First-principles data

Formula	Space group	System	Theory	Remark	Result
ordered K0.6Na0.4I(010) surface	Immm	10.3 Å thick film	r2SCAN+D3(BJ)-ATM	-	ionization energy 6.0 eV
ScNi2Ge2	I4/mmm	Hf-on-Sc substitution, 1-in-5 replacement	N12	-	density of states within about 0.4 eV of the Fermi level 0.663 states/eV per atom
Ru4Rh3Ni	P-6m2	(11-20) surface, 5.4 Å film	PBEsol	-	density of states within about 0.2 eV of the Fermi level 1.565 states/eV per atom; spin polarisation near the Fermi level -12.56 %; largest spin moment on one atom 0.621 μB
KFeAgF6(100) surface	C2	5.9 Å thick film	PBEsol	-	net magnetic moment 0.4 μB/atom
MgLaRhSi2	I-4m2	Zn-on-Si substitution, 1-in-10 replacement	HSE12s	-	density of states within about 0.4 eV of the Fermi level 0.433 states/eV per atom
K2NaAlP2	Ibam	Ba-on-K substitution, 1-in-8 replacement	r2SCAN	-	lattice constant a 6.663 Å; lattice constant b 14.66 Å; lattice constant c 6.295 Å; mean distance from the doped site to its 14 nearest neighbours 3.642 Å; change in volume per atom 1.802 %
BaCa2Au2	Cmc21	(110) surface, 8.3 Å film	r2SCAN	-	work function 2.5 eV
K2NaFeO3	Cmme	N-on-O substitution (next to 1 Fe), 1-in-12 replacement	r2SCAN	-	substitution energy 4.4 eV
Hf2CrN3(001) surface	Immm	9.2 Å thick film	WC	doubtful: it includes the strain energy of another functional's geometry	surface energy 3.0 J/m2
Sr2NiF6	P-3m1	-	DD-PBE0	-	computed band gap 9.8 eV
BeCd4Te5	I-4	Tl-on-Cd substitution, 1-in-12 replacement	r2SCAN	-	net spin moment of the cell 0.998 μB; largest spin moment on one atom 0.163 μB
ScInN2	P3m1	Pb substituting for Sc (site 1 of 3), 1 in 9	LAK	-	net spin moment of the cell 1 μB; largest spin moment on one atom 0.149 μB
Ti3FeAl3Si2	P31m	Ni-on-Si substitution, 1-in-6 replacement	LDA	-	density of states within about 0.4 eV of the Fermi level 0.679 states/eV per atom
ZnAu11Ga9Sb9	P31m	-	r2SCAN	-	density of states within about 0.4 eV of the Fermi level 0.345 states/eV per atom
Sr2TcO4	I4/mmm	(001) surface, 6.4 Å film	PBEsol	-	work function 2.0 eV
YScSe2	P-3m1	(11-20) surface, 9.5 Å film	MS-PBEl	-	density of states within about 0.2 eV of the Fermi level 0.724 states/eV per atom